Computed values

1. orthorhombic V3Ag [Cmmm, #65], with the lattice vectors of V3Zn: HSE12s calculated bandgap energy 0.00 eV
2. WPt2Cu [Cmmm]: HSE06 calculated bandgap energy 0.00 eV
3. cubic CuGeBi [F-43m, #216]: M06-SX calculated bandgap energy 0.00 eV
4. cubic ZrRuCoGa [F-43m, #216]: LDA calculated bandgap energy 0.00 eV
5. orthorhombic Mg4YSc3Ir2 [Amm2, #38], (010) plane strained biaxially by -2.25%: HSE06 calculated bandgap energy 0.00 eV
6. rhombohedral Mg5SSeTe3 [R3m, #160], +1.6% axial strain in the [0001] direction: RS-DDH+SOC calculated bandgap energy 2.60 eV
7. rhombohedral TeSeO6 [R-3, #148], +2.4% [0001] uniaxial strain, lateral dimensions fixed: TASK calculated bandgap energy 1.57 eV
8. monoclinic CdIn2GeSbAs3 [Cm, #8], +1.5% [010] uniaxial strain, lateral dimensions fixed: HSE06 calculated bandgap energy 0.22 eV
9. tetragonal MnFeZnAl3 [I4/mmm, #139], with the lattice vectors of MnFeAgAl3: AM05 calculated bandgap energy 0.00 eV
10. orthorhombic MgGeZn2O4 [Pmm2, #25]: B1WC calculated bandgap energy 2.66 eV
11. Mg3BN3 [P4/mmm], -1.2% uniaxial strain along [001]: r2SCAN calculated bandgap energy 0.54 eV
12. rhombohedral KTlSn2Br6 [R3, #146]: HSE06 calculated bandgap energy 3.04 eV
13. orthorhombic SnTe2 [Pnnm, #58]: optB88-vdW calculated bandgap energy 0.00 eV
14. NbC [P-6m2]: GW (G0W0@PBEsol) calculated bandgap energy 0.00 eV; vs expt.: NbC (NaCl type, Fm-3m): band gap 0 eV (a metal, no gap)
15. Na2CaSnSTe3 [Cm], +1% biaxial strain in the (100) plane: B3LYP calculated bandgap energy 2.16 eV
16. tetragonal Cs2Na2Mg4As3P [I4mm, #107], at a pressure of 2 GPa: vdW-DF-C09 calculated bandgap energy 0.90 eV
17. cubic Pt7Te [Fm-3m, #225]: HSE06 calculated bandgap energy 0.00 eV
18. rutile SnO2 [P42/mnm, #136], (100) plane strained biaxially by -0.75%: HSE06 calculated bandgap energy 2.89 eV; vs expt.: unstrained SnO2 (rutile, P42/mnm): band gap 3.5 eV
19. PbSi3 [P-6m2]: LDA calculated bandgap energy 0.00 eV
20. orthorhombic VWIrPt [Pmmm, #47], with the lattice vectors of VWIrNi: HSE06 calculated bandgap energy 0.00 eV
21. trigonal InGa2AlSb4 [P3m1, #156]: evGW0@r2SCAN calculated bandgap energy 0.73 eV
22. trigonal TiMo3S6Te2 [P3m1, #156], with the lattice vectors of ZrMo3S6Te2: BEEF-vdW calculated bandgap energy 0.00 eV
23. tetragonal Cs2CaCl2I2 [I4/mmm, #139]: r2SCAN+D3(BJ)-ATM+SOC calculated bandgap energy 4.62 eV
24. tetragonal TiCu2Ni2 [I4/mmm, #139]: PBEsol calculated bandgap energy 0.00 eV